amorphous indium-gallium oxide (2:1 In:Ga), O atom (bonded to 3 In and 1 Ga at 2.04 to 2.35 Å), undefected host, quenched structure no. 4; HSE06 on r2SCAN geometries (remark: such values missed their lab check; a learned potential made the glass); ¹⁷O quadrupole coupling constant (C_Q): -1.84 MHz
amorphous In-Ga-Zn oxide (In:Ga:Zn = 3:2:1), O atom (bonded to 2 In and 1 Ga at 1.83 to 2.13 Å) (the higher in coupling of 2 such), defect-free, quenched sample 5; r2SCAN (remark: such values missed their lab check; a learned potential made the glass); ¹⁷O quadrupole coupling constant (C_Q): 5.86 MHz; electric field gradient asymmetry parameter: 0.48
amorphous In-Ga-Zn oxide (In:Ga:Zn = 1:4:1), O atom (bonded to 2 Ga and 1 Zn; 2.95 Å from the defect) at an O vacancy holding one H (charge +1; as H on metal; the missing O was bonded to 1 In, 1 Ga and 2 Zn; nearest metals Zn at 1.9 Å, Zn at 1.9 Å, In at 2.2 Å, Ga at 2.5 Å and Ga at 3.6 Å); HSE06 on r2SCAN geometries (remark: such values missed their lab check; a learned potential made the glass); ¹⁷O quadrupole coupling constant (C_Q): 3.93 MHz
amorphous gallium-zinc oxide (2:1 Ga:Zn), O atom (bonded to 1 Ga and 2 Zn; 3.36 Å from the defect) at interstitial H (charge -1; as H on metal; nearest metals Ga at 1.6 Å, Ga at 2.7 Å, Zn at 2.8 Å, Zn at 3.0 Å and Ga at 3.0 Å); r2SCAN (remark: such values missed their lab check; a learned potential made the glass; usually not the lowest form at this charge; includes a lasting rearrangement of the glass); ¹⁷O quadrupole coupling constant (C_Q): 5.18 MHz; electric field gradient asymmetry parameter: 0.70